compound, symmetry, system, theory, result, measured
Co4BaS4, "Cmmm, no. 65", -, r2SCAN, ρ 4.60 g/cm3; E_compound − E_competing phases 56 meV atom⁻¹; crystal binding energy relative to isolated atoms 4.46 eV atom⁻¹; D(EF) 0.41 per eV per atom, -
Li10Tl5Bi3Sb2, R-3m, -, PBE, ρ 7.19 g/cm3; E_compound − E_competing phases 18 meV atom⁻¹; crystal binding energy relative to isolated atoms 2.35 eV atom⁻¹; D(EF) 0.003 per eV per atom, -
Ti3C2O2, "R-3m, no. 166", -, r²SCAN+rVV10, ρ 4.41 g/cm3; E_compound − E_competing phases 136 meV atom⁻¹; crystal binding energy relative to isolated atoms 7.03 eV atom⁻¹; D(EF) 0.11 per eV per atom, -
GaCo7, "Fm-3m, no. 225", -, r2SCAN, ρ 8.96 g/cm3; E_compound − E_competing phases 50 meV atom⁻¹; crystal binding energy relative to isolated atoms 4.49 eV atom⁻¹; D(EF) 0.78 per eV per atom, -
Ni2Sr2GeN, "Immm, no. 71", -, PBEsol, ρ 5.61 g/cm3; D(EF) 0.88 per eV per atom, -
ScCuP2Se6, "P31c, no. 159", -, r2SCAN, ρ 4.23 g/cm3; crystal binding energy relative to isolated atoms 3.60 eV atom⁻¹, -
FeMnF6, "C2/c, no. 15", -, r²SCAN+U, ρ 3.72 g/cm3; E_compound − E_competing phases 15 meV atom⁻¹, -
LuC8, "P6/mmm, no. 191", -, r2SCAN, ρ 5.02 g/cm3; E_compound − E_competing phases 199 meV atom⁻¹; crystal binding energy relative to isolated atoms 7.19 eV atom⁻¹; D(EF) 0.16 per eV per atom, -
PdSi2, "Fm-3m, no. 225", -, r2SCAN, ρ 5.63 g/cm3; crystal binding energy relative to isolated atoms 4.62 eV atom⁻¹; D(EF) 0.28 per eV per atom, -
AgF2, "C2/m, no. 12", nonmagnetic calculation, r2SCAN, ρ 5.36 g/cm3; crystal binding energy relative to isolated atoms 2.83 eV atom⁻¹; D(EF) 0.31 per eV per atom, "AgF2 (orthorhombic, Pbca): density = 5.942 g/cm³"
Ir6Mn6Nb, "Cmmm, no. 65", -, r2SCAN, ρ 14.04 g/cm3; E_compound − E_competing phases 38 meV atom⁻¹; crystal binding energy relative to isolated atoms 5.73 eV atom⁻¹; D(EF) 0.37 per eV per atom, -
CuRe2O8, P-1, -, r²SCAN+rVV10, ρ 5.65 g/cm3; E_compound − E_competing phases -49 meV atom⁻¹; crystal binding energy relative to isolated atoms 5.44 eV atom⁻¹, -
PbPt8Re, "P4/m, no. 83", -, PBE, ρ 19.89 g/cm3; E_compound − E_competing phases 88 meV atom⁻¹; crystal binding energy relative to isolated atoms 5.50 eV atom⁻¹; D(EF) 1.15 per eV per atom, -
ReMgO4, "C2/m, no. 12", -, r2SCAN, ρ 7.11 g/cm3; E_compound − E_competing phases 10 meV atom⁻¹; crystal binding energy relative to isolated atoms 5.61 eV atom⁻¹, -
GaMnSr2O5, "Ima2, no. 46", -, r2SCAN, ρ 5.27 g/cm3; E_compound − E_competing phases -7 meV atom⁻¹; crystal binding energy relative to isolated atoms 5.27 eV atom⁻¹, -
Rh2EuP2, "I4/mmm, no. 139", -, r2SCAN, ρ 8.73 g/cm3; E_compound − E_competing phases 70 meV atom⁻¹; crystal binding energy relative to isolated atoms 5.06 eV atom⁻¹; D(EF) 0.77 per eV per atom, -
Sn2PtOsTa2, "P-4m2, no. 115", nonmagnetic calculation, r2SCAN, ρ 13.59 g/cm3; crystal binding energy relative to isolated atoms 6.47 eV atom⁻¹, -
TaLaBa2O6, "P21/c, no. 14", -, r2SCAN, ρ 7.08 g/cm3; E_compound − E_competing phases -31 meV atom⁻¹; crystal binding energy relative to isolated atoms 6.68 eV atom⁻¹, -
Ag2CuMnO4, P2/m, -, PBE, ρ 6.68 g/cm3; E_compound − E_competing phases 4 meV atom⁻¹; crystal binding energy relative to isolated atoms 3.95 eV atom⁻¹, -
PbO2H2, "Pmn21, no. 31", -, r²SCAN+rVV10, ρ 6.62 g/cm3; E_compound − E_competing phases 51 meV atom⁻¹; crystal binding energy relative to isolated atoms 3.80 eV atom⁻¹, PbO2H2 (phase not stated): density = 5.69 g/cm³
SnSb2Te4, "R-3m, no. 166", -, r²SCAN+rVV10, ρ 6.37 g/cm3; E_compound − E_competing phases 1 meV atom⁻¹; crystal binding energy relative to isolated atoms 2.90 eV atom⁻¹, "density = 6.493 g/cm³ (trigonal, calculated from lattice parameters)"
As2O3, "Fdd2, no. 43", -, r²SCAN+D4, ρ 3.98 g/cm3; E_compound − E_competing phases 49 meV atom⁻¹, As2O3 (amorphous): density = 3.738 g/cm³ (298 K)
Yb2FeP2, P63/mmc, -, r2SCAN, ρ 7.94 g/cm3; crystal binding energy relative to isolated atoms 4.20 eV atom⁻¹; D(EF) 1.409 per eV per atom, -
CoV2B5, "Cmcm, no. 63", -, r2SCAN, ρ 5.78 g/cm3; E_compound − E_competing phases 0 meV atom⁻¹; crystal binding energy relative to isolated atoms 6.29 eV atom⁻¹; D(EF) 0.38 per eV per atom, -
CrLi3N2, "Ibam, no. 72", -, r2SCAN, ρ 3.02 g/cm3; E_compound − E_competing phases 93 meV atom⁻¹; crystal binding energy relative to isolated atoms 3.60 eV atom⁻¹; D(EF) 0.15 per eV per atom, -
Al2Au3La, "P6/mmm, no. 191", -, PBE, ρ 10.59 g/cm3; crystal binding energy relative to isolated atoms 3.98 eV atom⁻¹; D(EF) 0.50 per eV per atom, -
rock salt BaSe, -, -, r²SCAN+rVV10, ρ 4.98 g/cm3; E_compound − E_competing phases -340 meV atom⁻¹; crystal binding energy relative to isolated atoms 4.86 eV atom⁻¹, "density = 5.02 g/cm³ (cubic, 298 K), cohesive energy = 800 kJ/mol, or 4.15 eV per atom (heats of formation)"
Ho2O3, "C2/m, no. 12", -, PBEsol, ρ 9.50 g/cm3, "Ho2O3 (cubic, Ia-3): density = 8.36 g/cm³"
BiZnZr, "P4/nmm, no. 129", -, r2SCAN, ρ 8.81 g/cm3; E_compound − E_competing phases 259 meV atom⁻¹; crystal binding energy relative to isolated atoms 3.26 eV atom⁻¹; D(EF) 0.80 per eV per atom, -
Sn3Pt2PdZr3, "Imm2, no. 44", -, PBE, ρ 9.49 g/cm3; E_compound − E_competing phases 0 meV atom⁻¹; crystal binding energy relative to isolated atoms 5.71 eV atom⁻¹, -
InAgEu, "Imm2, no. 44", -, r2SCAN, ρ 7.93 g/cm3; E_compound − E_competing phases -1 meV atom⁻¹; crystal binding energy relative to isolated atoms 2.96 eV atom⁻¹; D(EF) 0.72 per eV per atom, -
Cr2RbF6, "C2, no. 5", -, r2SCAN, ρ 3.67 g/cm3; E_compound − E_competing phases 18 meV atom⁻¹; crystal binding energy relative to isolated atoms 4.45 eV atom⁻¹, -